{"formula": "HfSH2", "sg": "R-3m", "xc": "Hartree-Fock", "calculated E_gap [eV]": 7.91}
{"formula": "monoclinic AsPTe₃", "sg": "Cm, #8", "xc": "M05-2X", "calculated minimum direct energy gap [eV]": 2.548}
{"formula": "Nb3Mn2Pd", "sg": "P4/mmm", "xc": "hybrid DFT (HSE06)", "average volume per atom [A^3/atom]": 14.9}
{"formula": "tetragonal YPt₅Te", "sg": "P4/mmm, #123", "xc": "PET-OMat-S (machine-learned potential)", "average volume per atom [A^3/atom]": 18.7}
{"formula": "cubic NaRa₂O₆Br", "sg": "Fm3̄m, #225", "case": "-1% isotropic strain within the (001) plane", "xc": "DFT (r2SCAN)", "frequency of the lowest Γ-point optical mode (negative values denote imaginary frequencies) [cm^-1]": 93.40}
{"formula": "trigonal KLaSrF₆", "sg": "P3, #143", "xc": "DFT (r2SCAN)", "remark": "doubtful", "formation energy from the elements [eV atom⁻¹]": -4.10}
{"formula": "monoclinic La₂Fe₂AlSiC", "sg": "Cm, #8", "xc": "PET-OMat-S (machine-learned potential)", "formation energy from the elements [eV atom⁻¹]": -0.46}
{"formula": "cubic AgCu₇", "sg": "Fm3̄m, #225", "xc": "DFT (PBEsol)", "remark": "without LO-TO splitting", "highest optical phonon frequency at Γ [cm^-1]": 270}
{"formula": "orthorhombic Cs₂SnBr₃ClI₂", "sg": "Fmm2, #42", "xc": "DFT (LDA)", "enthalpy of mixing ΔH_mix from the I4/mmm end members Cs₂SnBr₄I₂ and Cs₂SnCl₄I₂ [meV/atom]": 3.253}
{"formula": "orthorhombic BaCaGeBi", "sg": "Pmmm, #47", "xc": "hybrid DFT (HSE06)", "average volume per atom [A^3/atom]": 31.6}
{"formula": "tetragonal RbBr₂", "sg": "I4/mmm, #139", "xc": "DFT (r2SCAN)", "calculated E_gap [eV]": 2.22}
{"formula": "CoPt2Ni", "sg": "P2/m", "case": "-1.2% biaxial strain in the (001) plane", "xc": "DFT (PBEsol)", "remark": "without LO-TO splitting", "highest optical phonon frequency at Γ [cm^-1]": 270}